Simulation summary

Crystal; System; Functional; Zero-point correction to the reaction energy (from the separated reactants to the separated products) [eV]
stepped Si(001)-2x1:H surface, SB steps, rebonded edge structure; reaction H(g) + H* → H2(g) (abstraction by a radical) at a surface Si atom that is rebonded to a step, 4.73 nm² surface cell; r2SCAN+rVV10; 0.06